Calculated properties

HSE gives N on O's site next to a vacancy of Ga in β-Ga2O3 in C2/m (in its lowest form at each charge) (remark: the supercell may bias an open shell's anisotropy; not checked against measurements) a slope of the formation energy with tensile biaxial strain in the (001) plane (charge +3, Fermi level at the valence band top) of 73 meV/% and a slope of the formation energy with tensile strain under uniaxial stress along [100] (charge +3, Fermi level at the valence band top) of -19 meV/%. DD-r2SCAN predicts that Ag incorporated on the Ga sublattice in InGaZnO4 in #10 (with its cations ordered, in its lowest form at each charge) (remark: the supercell may bias an open shell's anisotropy; not checked against measurements) has a slope of the formation energy with tensile biaxial strain in the (001) plane (charge +1, Fermi level at the valence band top) of -62 meV/% and a slope of the formation energy with tensile strain under uniaxial stress along [100] (charge +1, Fermi level at the valence band top) of 18 meV/%. r²SCAN gives Ni incorporated on the Hf sublattice in monoclinic HfO2 (in its lowest form at each charge) (remark: the spin is unsure; the supercell may bias an open shell's anisotropy; not checked against measurements) a slope of the formation energy with tensile biaxial strain in the (001) plane (charge 0) of 111 meV/% and a slope of the formation energy with tensile strain under uniaxial stress along [100] (charge 0) of -7 meV/%. r²SCAN gives Os incorporated on the Zr sublattice in monoclinic ZrO2 (in its lowest form at each charge) (remark: the supercell may bias an open shell's anisotropy; not checked against measurements) a slope of the formation energy with tensile biaxial strain in the (001) plane (charge +1, Fermi level at the valence band top) of 142 meV/% and a slope of the formation energy with tensile strain under uniaxial stress along [100] (charge +1, Fermi level at the valence band top) of 37 meV/%.